Calculated properties

According to r²SCAN, antiperovskite Ti3InC has a ρ_calc of 5.93 g/cm³, a cohesive energy of 5.46 eV/atom and a DOS at E_F of 0.63 per eV per atom.

According to r²SCAN+rVV10, Lu2ScSe4 in Cmmm has a ρ_calc of 6.98 g/cm³, a decomposition energy ΔE_d (compound minus competing phases) of 8 meV atom⁻¹, a cohesive energy of 5.48 eV/atom and a DOS at E_F of 0.26 per eV per atom.

At the r²SCAN+rVV10 level, CaBe2Ge2 in I4/mmm shows a heat of formation of -0.3 eV/atom.

According to PBE, Al4SiTe4 in I-4 has a heat of formation of -0.3 eV/atom.

At the r²SCAN with independent particles and HSE06's gap, at long wavelengths level, Hg2Nb2O6Se in C2 (gap: HSE06, wavelength: 589, thickness: 500) shows an index of refraction n(λ → ∞) at the independent-particle level of 2.44 and an independent-particle birefringence Δn in the long-wavelength limit of 0.023.

At the r²SCAN+D4 level, VNCl4 in P-1 shows a cell volume per atom of 23 Å^3/atom.

According to HSE06, potassium niobate in R-3 has a calculated band-gap energy of 5.4 eV.

At the r²SCAN level, CsBSe2 in C2/c shows a total magnetic moment per atom of 0.0 μ_B/atom.

According to r²SCAN, HoCu3Cl6 in R3 (remark: without LO-TO splitting) has a highest optical phonon frequency at Γ of 324 cm-1.

At the r²SCAN+rVV10 level, Ba2Bi4GeS10 in P42/mbc shows a lowest zone-center optical phonon frequency of 27 cm-1, a top of the phonon spectrum at Γ with the LO–TO correction applied of 411 cm-1 and a mean wavenumber of the polar vibrational modes of 70 cm-1.

According to r²SCAN, Ca2AuIn in P4/mmm has a ρ_calc of 6.29 g/cm³, a decomposition energy ΔE_d (compound minus competing phases) of 30 meV atom⁻¹, a cohesive energy of 3.19 eV/atom and a DOS at E_F of 0.57 per eV per atom.

When Ge2As2Te5 (P-3m1) is measured, the density is 6.3 g/cm³ (trigonal, X-ray density). At the r²SCAN+D4 level, Ge2As2Te5 in P-3m1 shows a ρ_calc of 6.28 g/cm³ and a decomposition energy ΔE_d (compound minus competing phases) of 39 meV atom⁻¹.